PBE predicts that orthorhombic AuIPTe [Pmc2$_{1}$] has a ρ of 6.733 g/cc, a mean nearest-neighbor separation of 2.652 Å, a unit-cell edge length a of 3.838 Å, a cell length b of 4.577 Å, a lattice constant c of 13.55 Å and an avg. distance from Te to its 3 NNs of 2.652 Å. PBEsol predicts that orthorhombic Co$_{3}$W [Pmmm] has a ρ of 13.07 g/cc, a mean nearest-neighbor separation of 2.443 Å and an avg. distance from Co to its 8 NNs of 2.484 Å. PBE predicts that rhombohedral GeMgO$_{6}$Ti$_{2}$ [R3] has a ρ of 4.254 g/cc, a mean nearest-neighbor separation of 1.944 Å, a unit-cell edge length a of 5.198 Å, a lattice constant c of 14.44 Å, an avg. distance from Mg to its 6 NNs of 2.144 Å and an avg. distance from Ge to its 6 NNs of 2.295 Å. PBE predicts that monoclinic AlGa$_{2}$LuO$_{6}$ [Cm] has a ρ of 6.240 g/cc, a mean nearest-neighbor separation of 1.903 Å, a unit-cell edge length a of 12.60 Å, a cell length b of 3.161 Å, a lattice constant c of 5.999 Å and a lattice angle β of the conventional cell of 103.0 degrees.